{"compound": "TiMo4Al", "space_group": "C2/m", "method": "EAM (force field)", "volume [Å³/atom]": 16}